Computed values

| compound | space group | system | theory | remark | result |
|---|---|---|---|---|---|
| TiWO3 | C2/m | (001) surface, 13.3 Å film | LDA | - | work function 3.3 eV |
| TaPt8 | I4/mmm | (110) surface, 11.8 Å film | BEEF-vdW | doubtful: it includes the strain energy of another functional's geometry | surface energy γ 1.7 J/m2 |
| trigonal Co-Ni-Cu compound CoNiCu6 | No. 156 | (11-20) surface, film 5.0 angstroms in thickness | HSE06 | - | total magnetic moment per atom 0.4 μB per atom |
| tetragonal Ti-In compound TiIn3 | No. 139 | - | PET-OMAD-S (machine-learned potential) | without LO-TO splitting | highest phonon wavenumber at q = 0 (without LO–TO splitting) 192 cm^-1 |
| triclinic strontium chromium nitride Sr2CrN3 | No. 2 | (001) surface, film 18.1 angstroms in thickness | HISS | - | calculated band gap E_g 2.6 eV |
| NbTi2Te2Se4 | C2/m | - | r2SCAN+rVV10 | - | density of states N(E) averaged over approximately E_F ± 0.4 eV 0.486 states/eV per atom; energy relative to the composition-weighted average of NbTi2Te6 and NbTi2Se6 in their C2/m forms 4.571 meV/atom |
| orthorhombic potassium sodium platinum telluride KNaPtTe2 | No. 36 | antimony substitutional on tellurium (7-fold site), 1 out of 12 | r2SCAN+D3(BJ)-ATM | - | net μ_spin per cell 1 μB; largest local spin magnetic moment μ_spin 0.248 μB |
| BaAg3Sb2 | P-1 | - | r2SCAN | - | density of states N(E) averaged over approximately E_F ± 0.4 eV 0.219 states/eV per atom |